compound  case  functional  remark  result
[Cd(SO₄)₂(H₂O)₄]²⁻(aq)  octahedral, singlet, ligand bound by 2 sulfuryl O; ligand, in any protonation state: sulfate  B3LYP-D4/C-PCM with no outer waters  -  internuclear distance between the most positively charged H and the O bonded to it 0.970 Å; zero-point vibrational energy (ZPVE) 348.4 kJ/mol; CN of Cd 6
[TiF₂(OH)(H₂O)₃] in water  octahedral, S = 1/2  B3LYP-D4/C-PCM with no outer waters  -  internuclear distance between the most positively charged H and the O bonded to it 0.971 Å; zero-point vibrational energy (ZPVE) 233.7 kJ/mol; CN of Ti 6
aqueous [Ce(CHO2)(H2O)7]²⁺  dodecahedral, doublet, ligand bound by 1 carboxyl O; ligand, in any protonation state: formate  B3LYP-D4/C-PCM with no outer waters  -  internuclear distance between the most positively charged H and the O bonded to it 0.970 Å; zero-point vibrational energy (ZPVE) 495.3 kJ/mol; CN of Ce 8
monocation [Ga(C₇H₄O₃)(H₂O)₄]⁺ in water solution  octahedral, singlet, ligand bound by 1 carboxyl O and 1 phenolic O; ligand, in any protonation state: salicylate  B3LYP-D4/C-PCM with no outer waters  -  internuclear distance between the most positively charged H and the O bonded to it 0.974 Å; zero-point vibrational energy (ZPVE) 520.2 kJ/mol; CN of Ga 6
aqueous species Sb(H₂PO₄)(OH)₅⁻  octahedral, singlet, ligand bound by 1 phosphoryl O, protonated at phosphoryl O ×2; ligand, in any protonation state: phosphate  B3LYP-D4/C-PCM with no outer waters  -  internuclear distance between the most positively charged H and the O bonded to it 0.972 Å; zero-point vibrational energy (ZPVE) 277.9 kJ/mol; CN of Sb 6
[Mn(C₂H₃O₂)(H₂O)₅]²⁺ in aqueous solution  octahedral, quintet, ligand bound by 1 carboxyl O; ligand, in any protonation state: acetate  B3LYP-D4/C-PCM with no outer waters  -  internuclear distance between the most positively charged H and the O bonded to it 0.975 Å; zero-point vibrational energy (ZPVE) 459.7 kJ/mol; CN of Mn 6
aqueous [ScF2(OH)(H2O)3]  distorted octahedral, singlet  B3LYP-D4/C-PCM with no outer waters  -  internuclear distance between the most positively charged H and the O bonded to it 0.971 Å; zero-point vibrational energy (ZPVE) 227.4 kJ/mol; CN of Sc 6
aqueous species Hf(C₆H₄O₂)₂(OH)(H₂O)₂⁻  pentagonal bipyramidal, singlet, ligand bound by 4 phenolic O; ligand, in any protonation state: catecholate  B3LYP-D4/C-PCM with no outer waters  -  internuclear distance between the most positively charged H and the O bonded to it 0.971 Å; zero-point vibrational energy (ZPVE) 612.9 kJ/mol; CN of Hf 7
[B(C₂H₄NO₂)(C₂H₅NO₂)(OH)₂] in water  tetrahedral, singlet, ligand bound by 1 amine N and 1 carboxyl O, protonated at amine N; ligand, in any protonation state: glycinate  B3LYP-D4/C-PCM with no outer waters  -  internuclear distance between the most positively charged H and the O bonded to it 0.967 Å; zero-point vibrational energy (ZPVE) 495.2 kJ/mol; CN of B 4
[Hf(C₂H₃NO₂)(OH)₄]²⁻(aq)  distorted octahedral, singlet, ligand bound by 1 O on N and 1 carbonyl O; ligand, in any protonation state: acetohydroxamate  B3LYP-D4/C-PCM with no outer waters  -  internuclear distance between the most positively charged H and the O bonded to it 0.967 Å; zero-point vibrational energy (ZPVE) 268.8 kJ/mol; CN of Hf 6
[CrO₂(C₆H₇O₇)(OH)] in water  tetrahedral, singlet, ligand bound by 1 alcohol O, protonated at carboxyl O ×3; ligand, in any protonation state: citrate  B3LYP-D4/C-PCM with no outer waters  -  internuclear distance between the most positively charged H and the O bonded to it 0.974 Å; zero-point vibrational energy (ZPVE) 426.0 kJ/mol; CN of Cr 4
aqueous species VF₄(OH)(H₂O)⁻  octahedral, S = 1/2  B3LYP-D4/C-PCM with no outer waters  -  internuclear distance between the most positively charged H and the O bonded to it 0.971 Å; zero-point vibrational energy (ZPVE) 121.3 kJ/mol; CN of V 6
[NiCl(H₂O)₅]²⁺ in aqueous solution  octahedral, S = 1/2  B3LYP-D4/C-PCM with no outer waters  spin-contaminated  internuclear distance between the most positively charged H and the O bonded to it 0.976 Å; zero-point vibrational energy (ZPVE) 340.0 kJ/mol; CN of Ni 6